Computed values

Compound & Case & Functional & Remark & Insertion energy of the intact molecule from the gas phase to a site beside the bond in the empty glass [eV] \\
\hline
a-SiOCN (11 at.% H, Si$_{40}$O$_{40}$N$_{18}$C$_{10}$H$_{14}$ supercell) & reaction Si-N + HF → Si-F + H-N of one molecule with one Si-N bond, for cleavage of one 1.73 Å bond selected for low transition-state energy, the Si under attack bound to 2 O, 1 N and 1 C, the leaving N to 3 Si at 107° and 135° from the bond & r²SCAN on r²SCAN+rVV10 geometries & not checked against measurements; the glass is a bond-switching model & -0.50 \\
phosphosilicate glass (P/Si molar ratio 0.125, simulated as Si$_{32}$P$_{4}$O$_{74}$) & reaction P-O + HF → P-F + H-O of one molecule with one P-O bond, one representative bond, r = 1.55 Å, attacked atom P (neighbors O ×4), leaving atom O (neighbors P ×1, Si ×1, bond angle 147°) & PBE0-D3(BJ) on r²SCAN+rVV10 geometries & not checked against measurements; the glass is a bond-switching model & -0.47 \\
Hf$_{2}$Si$_{2}$O$_{5}$N$_{2}$ (amorphous) & reaction Si-O + HF → Si-F + H-O of one molecule with one Si-O bond, at one 1.59 Å bond picked as typical, with the attacked Si bonded to 2 O and 2 N, and the leaving O to 1 Si and 1 Hf at an angle of 171° to the bond & rev-vdW-DF2 on r²SCAN+rVV10 geometries & not checked against measurements; a learned potential made the glass; other bonds change too; the search is unsure in glasses with a metal & -0.79 \\
amorphous SiO2 with one OH group to six Si (modelled as Si36O75H6) & reaction Si-O + H2 → Si-H + H-O of one molecule with one Si-O bond, at one 1.61 Å bond picked as typical, with the attacked Si bonded to 4 O, and the leaving O to 2 Si at an angle of 157° to the bond & r²SCAN on r²SCAN+rVV10 geometries & not checked against measurements; the glass is a bond-switching model & 0.48 \\
porous low-k organosilicate glass (SiCOH) with two methyl groups per three Si atoms (simulated as Si$_{27}$C$_{18}$O$_{45}$H$_{54}$) & reaction Si-O + HBr → Si-Br + H-O of one molecule with one Si-O bond, attack on Si bonded to 3 O and 1 C, cleaving one typical 1.62 Å bond to O that bridges 2 Si at 141° & r²SCAN on r²SCAN+rVV10 geometries & not checked against measurements; the glass is a bond-switching model & -0.20 \\
Si$_{30}$C$_{10}$O$_{55}$H$_{30}$ model of organosilicate glass (SiCOH) with a methyl-to-silicon ratio of 1:3 & reaction Si-O + NH3 → Si-NH2 + H-O of one molecule with one Si-O bond, for a single site chosen for its low-energy product, bond length 1.63 Å, the Si under attack bound to 3 O and 1 C and the departing O to 2 Si at 151° to that bond & r²SCAN+rVV10 & not checked against measurements; the glass is a bond-switching model & -0.27 \\
a-C:H with 36 at.% H (modeled as C$_{96}$H$_{54}$) & reaction C=C + HF → C(F)-CH of one molecule with one C=C bond, at one 1.35 Å bond picked as typical, with the attacked C bonded to 3 C, and the double bond's other C to 1 H and 2 C at angles of 120° and 124° to the bond & rev-vdW-DF2 on r²SCAN+rVV10 geometries & not checked against measurements; the glass is a bond-switching model & -0.34 \\
a-SiN:H with 20 at.% H (Si$_{44}$N$_{62}$H$_{26}$ model) & reaction Si-H + H2S → Si-SH + H2 of one molecule with one Si-H bond, cleavage of one 1.48 Å bond chosen for a low-lying product, between an attacked Si bonded to 1 H and 3 N and a leaving H bonded to 1 Si & rev-vdW-DF2 on r²SCAN+rVV10 geometries & not checked against measurements; the glass is a bond-switching model & -0.70 \\